DFT results

[DFT-r2SCAN] pure-silica zeolite A (silicon(IV) oxide) (remark: with most of the surface rearranged): Wulff shape elongation = 1, flatness of the Wulff polyhedron = 1, area fraction of the dominant facet family in the Wulff shape = 90 %, weighted surface energy of the Wulff shape = 0.69 J/m², formation energy at a particle size of 5 nm = -2.857 eV atom⁻¹, equilibrium morphology sphericity = 0.86 [expt.: SiO2 (amorphous, fused silica): mean surface energy = 0.3 J/m² (approximate, solid-vapour)]
[DFT-r2SCAN] HfTaC2 in P63/mmc: Wulff shape elongation = 1.23, flatness of the Wulff polyhedron = 1, area fraction of the dominant facet family in the Wulff shape = 32 %, weighted surface energy of the Wulff shape = 2.61 J/m², formation energy at a particle size of 5 nm = -0.608 eV atom⁻¹, equilibrium morphology sphericity = 0.95
[DFT-r2SCAN] Li21Pd16H21 in No. 139: Wulff shape elongation = 1, flatness of the Wulff polyhedron = 2.28, area fraction of the dominant facet family in the Wulff shape = 54 %, weighted surface energy of the Wulff shape = 0.55 J/m², formation energy at a particle size of 5 nm = -0.370 eV atom⁻¹, equilibrium morphology sphericity = 0.76
[DFT-r2SCAN] GeSiO4 in P3121 (remark: with most of the surface rearranged): Wulff shape elongation = 1, flatness of the Wulff polyhedron = 1.1, weighted surface energy of the Wulff shape = 1.02 J/m², formation energy at a particle size of 5 nm = -2.255 eV atom⁻¹
[DFT-r2SCAN] ScPd5Ga2 in No. 139: Wulff shape elongation = 1, flatness of the Wulff polyhedron = 1, weighted surface energy of the Wulff shape = 1.48 J/m², formation energy at a particle size of 5 nm = -0.600 eV atom⁻¹, equilibrium morphology sphericity = 0.94
[r2SCAN+U] WMo2O6 in P42/mnm: Wulff shape elongation = 1.17, flatness of the Wulff polyhedron = 1, weighted surface energy of the Wulff shape = 1.57 J/m², formation energy at a particle size of 5 nm = -1.958 eV atom⁻¹, equilibrium morphology sphericity = 0.96
[DFT-r2SCAN] La4Y26HgN30 in I4/mmm: Wulff shape elongation = 1, flatness of the Wulff polyhedron = 3.57, area fraction of the dominant facet family in the Wulff shape = 64 %, weighted surface energy of the Wulff shape = 0.51 J/m², formation energy at a particle size of 5 nm = -1.757 eV atom⁻¹, equilibrium morphology sphericity = 0.66
[DFT-r2SCAN] Ti6Pb2O in No. 164: Wulff shape elongation = 1.08, flatness of the Wulff polyhedron = 1, area fraction of the dominant facet family in the Wulff shape = 43 %, weighted surface energy of the Wulff shape = 1.28 J/m², formation energy at a particle size of 5 nm = -0.590 eV atom⁻¹, equilibrium morphology sphericity = 0.92
[r2SCAN+rVV10] Hg2CdZnS4 in No. 121: Wulff shape elongation = 1, flatness of the Wulff polyhedron = 1.34, area fraction of the dominant facet family in the Wulff shape = 47 %, weighted surface energy of the Wulff shape = 0.46 J/m², formation energy at a particle size of 5 nm = -0.445 eV atom⁻¹, equilibrium morphology sphericity = 0.90
[DFT-r2SCAN] 1T-NiTe2 in P-3m1: Wulff shape elongation = 1, flatness of the Wulff polyhedron = 2.65, area fraction of the dominant facet family in the Wulff shape = 46 %, weighted surface energy of the Wulff shape = 0.26 J/m², formation energy at a particle size of 5 nm = -0.168 eV atom⁻¹, equilibrium morphology sphericity = 0.80
[r2SCAN+D4] Ta2Se in No. 129: Wulff shape elongation = 1, flatness of the Wulff polyhedron = 7.16, area fraction of the dominant facet family in the Wulff shape = 78 %, weighted surface energy of the Wulff shape = 0.50 J/m², formation energy at a particle size of 5 nm = -0.399 eV atom⁻¹, equilibrium morphology sphericity = 0.53
[r2SCAN+rVV10] Cs4RbBiNbO3 in No. 14: Wulff shape elongation = 1.04, flatness of the Wulff polyhedron = 1.24, area fraction of the dominant facet family in the Wulff shape = 23 %, weighted surface energy of the Wulff shape = 0.25 J/m², formation energy at a particle size of 5 nm = -1.506 eV atom⁻¹, equilibrium morphology sphericity = 0.90
[DFT-r2SCAN] Cu6ZnO8 in No. 225: Wulff shape elongation = 1, flatness of the Wulff polyhedron = 1, weighted surface energy of the Wulff shape = 0.75 J/m², formation energy at a particle size of 5 nm = -0.719 eV atom⁻¹
[r2SCAN+rVV10] WSiO5 in No. 15: Wulff shape elongation = 1.97, flatness of the Wulff polyhedron = 1.05, area fraction of the dominant facet family in the Wulff shape = 38 %, weighted surface energy of the Wulff shape = 0.88 J/m², formation energy at a particle size of 5 nm = -2.489 eV atom⁻¹, equilibrium morphology sphericity = 0.86
[r2SCAN+U] Ba4La2Fe3GaO12F2 in No. 99: Wulff shape elongation = 1, area fraction of the dominant facet family in the Wulff shape = 59 %
[r2SCAN+rVV10] CsLiZn12Al2 in Amm2: Wulff shape elongation = 1.03, flatness of the Wulff polyhedron = 1.96, area fraction of the dominant facet family in the Wulff shape = 47 %